DFT results

With r2SCAN+rVV10, we obtain for a free-standing (112) film of 8 cation layers cut from tetragonal (P42/nmc) ZrO2 (indexed on a 3.6 × 3.6 × 5.2 Å cell, with 1 HCl taken up on each face per 37 Å² cell) (remark: not checked against measurements; it may have no barrier to the lower form; sensitive to the arrangement of H; only metastable) a mean cation Bader charge in cation layer 1 (counted from the face with the higher vacuum level) of 2.63 e, a mean cation Bader charge in cation layer 2 (counted from the face with the higher vacuum level) of 2.66 e, a mean cation Bader charge in cation layer 3 (counted from the face with the higher vacuum level) of 2.69 e, a mean cation Bader charge in cation layer 4 (counted from the face with the higher vacuum level) of 2.68 e, a mean cation Bader charge in cation layer 5 (counted from the face with the higher vacuum level) of 2.68 e and a mean cation Bader charge in cation layer 6 (counted from the face with the higher vacuum level) of 2.69 e.
With r2SCAN+rVV10, we obtain for a free-standing Hf$_{0.5}$Zr$_{0.5}$O$_2$ slab (parent phase: tetragonal P42/nmc, orientation: (100), cation layers: 3) (indices defined for lattice constants 3.6, 3.6, 5.2 Å, hafnium and zirconium occupying alternate planes, nothing adsorbed) (remark: not checked against measurements; the film left that phase as it relaxed, and what it became depends on the search) a mean cation Bader charge in cation layer 1 (counted from the face with the higher vacuum level) of 2.59 e, a mean cation Bader charge in cation layer 2 (counted from the face with the higher vacuum level) of 2.64 e and a mean cation Bader charge in cation layer 3 (counted from the face with the higher vacuum level) of 2.59 e.